Computed values

At the r²SCAN+rVV10+SOC level, a neutral H vacancy in BaGaGeH [P3m1] (36-atom cell, from the pure elements) (remark: doubtful: it includes the strain energy of another functional's geometry) shows a defect formation energy of 0.69 eV. At the HSE06 hybrid DFT level, a Ge_{Sn}⁰ center in orthorhombic CGeSiSn [I2₁2₁2₁, no. 24] (32-atom cell, μi = μi(pure element)) shows a defect formation energy of -0.32 eV. At the r2SCAN meta-GGA level, a Vac_{Sc}⁰ center (site 2 of 2) in monoclinic Sc₆Se₅Zn [C2/m, no. 12] (36-atom cell, μi = μi(pure element)) shows a defect formation energy of 1.73 eV. According to SevenNet-l3i5 (machine-learned potential), a Vac_{Ti}⁰ center (site 1 of 2) in rhombohedral CaO₈Ti₄ [R-3m, no. 166] (26-atom cell, μi = μi(pure element)) has a defect formation energy of 6.62 eV. According to DFT (PBEsol), a Sᵢ⁰ center in monoclinic HfPbS₄Tl₂ [C2/c, no. 15] (32-atom cell, μi = μi(pure element)) has a defect formation energy of 1.17 eV. At the vdW-DF2 level, a neutral Pd interstitial in Ba6PdAu2Ag [R3] (30-atom cell, from the pure elements) (remark: doubtful: it includes the strain energy of another functional's geometry) shows a defect formation energy of -1.35 eV. At the MACE-MPA-0 (machine-learned potential) level, a Cd_{Zn}⁰ center (site 3 of 3) in trigonal Cd₅Se₈Zn₃ [P3m1, no. 156] (48-atom cell, μi = μi(pure element)) shows a defect formation energy of 0.03 eV. According to DFT (PBEsol), a neutral In-on-Al antisite (next to 4 As) in In5Al2As6Sb [Cm] (28-atom cell, from the pure elements) (remark: doubtful: it relaxed to a cell whose proportions differ from the given one's by over 8%) has a defect formation energy of 0.42 eV. At the DFT (PBEsol) level, a La_{Ag}⁰ center in tetragonal AgIn₅La [P4/mmm, no. 123] (28-atom cell, μi = μi(pure element)) shows a defect formation energy of 2.01 eV. According to HSE06 hybrid DFT, a Vac_{Zn}⁰ center in tetragonal CaPt₂SiZn [P4/nmm, no. 129] (30-atom cell, μi = μi(pure element)) (remark: doubtful: it includes the strain energy of another functional's geometry) has a defect formation energy of 1.41 eV. At the r²SCAN+D3(BJ)-ATM level, a Vac_{In}⁰ center in spinel In₂MgSe₄ (28-atom cell, μi = μi(pure element)) shows a defect formation energy of 5.30 eV. At the MS1 level, a Sb_{As}⁰ center (site 3 of 3) in orthorhombic As₅Ga₇Sb₂ [Imm2, no. 44] (28-atom cell, μi = μi(pure element)) (remark: doubtful: it includes the strain energy of another functional's geometry) shows a defect formation energy of 0.55 eV. According to HSE06+D3(BJ), a Fᵢ⁰ center in monoclinic Hf₂Pt₂Se₅Te₃ [Pm, no. 6] (24-atom cell, μi = μi(pure element)) (remark: doubtful: it includes the strain energy of another functional's geometry) has a defect formation energy of -2.09 eV. At the PET-OMat-S (machine-learned potential) level, a Vac_{S}⁰ center (site 2 of 4) in monoclinic MoS₂Se₂Ti [Pm, no. 6] (24-atom cell, μi = μi(pure element)) (remark: doubtful: it includes the strain energy of another functional's geometry) shows a defect formation energy of 3.17 eV. According to HSE06 hybrid DFT, an Al_{Au}⁰ center (13-fold site) in rhombohedral AlAu₄Mg₂Sr [R-3m, no. 166] (32-atom cell, μi = μi(pure element)) (remark: doubtful: it includes the strain energy of another functional's geometry) has a defect formation energy of 0.90 eV. According to DFT (PBEsol), a Vac_{Pd}⁰ center (15-fold site) in hexagonal Al₃Pd₅ [P6₃/mcm, no. 193] (Al-rich limit, 32-atom supercell) has a defect formation energy of 0.42 eV. According to HSE06 hybrid DFT, a Cᵢ⁰ center in rhombohedral Al₃Hf₂Ru [R-3m, no. 166] (24-atom cell, μi = μi(pure element)) (remark: doubtful: it includes the strain energy of another functional's geometry) has a defect formation energy of 1.22 eV. According to HSE06 hybrid DFT, a Vac_{Al}⁰ center (site 1 of 2) in tetragonal Al₃Ru₄Ti [I4/mmm, no. 139] (32-atom cell, μi = μi(pure element)) (remark: doubtful: it includes the strain energy of another functional's geometry) has a defect formation energy of 6.10 eV. According to HSE06 hybrid DFT, a Vac_{Si}⁰ center in monoclinic MgO₈Si₂Zn₃ [C2, no. 5] (28-atom cell, μi = μi(pure element)) (remark: doubtful: it includes the strain energy of another functional's geometry) has a defect formation energy of 14.75 eV. According to rVV10, a Sb_{Bi}⁰ center (site 1 of 3) in monoclinic Bi₃SbSe₃Te₃ [Cm, no. 8] (30-atom cell, μi = μi(pure element)) has a defect formation energy of 0.26 eV. According to BEEF-vdW, a Laᵢ⁰ center in monoclinic Bi₂LaPd [C2/m, no. 12] (32-atom cell, μi = μi(pure element)) (remark: doubtful: it includes the strain energy of another functional's geometry) has a defect formation energy of 1.27 eV. At the HSE06 hybrid DFT level, a neutral Te vacancy (site 3 of 5) in HfPd4Te5Se5 [P3m1] (45-atom cell, from the pure elements) (remark: doubtful: it includes the strain energy of another functional's geometry) shows a defect formation energy of 0.49 eV. According to LAK, a neutral Ta-on-V antisite in TaVW4 [P4/mmm] (24-atom cell, from the pure elements) (remark: doubtful: it includes the strain energy of another functional's geometry) has a defect formation energy of 0.31 eV. At the GAM level, a Zr_{Zn}⁰ center in tetragonal PdZn₂Zr₂ [P4/mbm, no. 127] (30-atom cell, μi = μi(pure element)) (remark: doubtful: it includes the strain energy of another functional's geometry) shows a defect formation energy of 1.75 eV. According to r2SCAN meta-GGA, a neutral Se-on-P antisite in La8P3Se5 [R-3m] (32-atom cell, from the pure elements) has a defect formation energy of -0.59 eV. According to r2SCAN meta-GGA, a Vac_{Se}⁰ center (next to 3 Pb and 3 Sn) in trigonal Pb₂Se₂SnTe [P3m1, no. 156] (24-atom cell, μi = μi(pure element)) has a defect formation energy of 2.38 eV. According to vdW-DF-cx, a Vac_{Sn}⁰ center (site 2 of 3) in trigonal Ru₃ScSn₂ [P-3m1, no. 164] (36-atom cell, μi = μi(pure element)) (remark: doubtful: it includes the strain energy of another functional's geometry) has a defect formation energy of 3.76 eV. At the HSE06 hybrid DFT level, an Au_{Ga}⁰ center (8-fold site) in tetragonal Au₄Ga₃La [P4/mmm, no. 123] (32-atom cell, μi = μi(pure element)) (remark: doubtful: it includes the strain energy of another functional's geometry) shows a defect formation energy of 0.93 eV. At the r²SCAN+SOC level, a neutral Ti vacancy (11-fold site) in Ti6PtTe2 [P-62m] (27-atom cell, from the pure elements) (remark: doubtful: it includes the strain energy of another functional's geometry) shows a defect formation energy of 1.28 eV. At the r2SCAN meta-GGA level, a neutral N interstitial in Sc2InN3 [Pmmm] (24-atom cell, from the pure elements) shows a defect formation energy of 3.45 eV. At the SOGGA level, a Hᵢ⁰ center in tetragonal IrNi₃Si₄Zr₂ [P-4m2, no. 115] (40-atom cell, μi = μi(pure element)) (remark: doubtful: it includes the strain energy of another functional's geometry) shows a defect formation energy of 0.46 eV. According to MACE-MPA-0 (machine-learned potential), a Zn_{Ni}⁰ center in trigonal Ni₂PtZn₃Zr₃ [P31m, no. 157] (27-atom cell, μi = μi(pure element)) has a defect formation energy of 0.53 eV.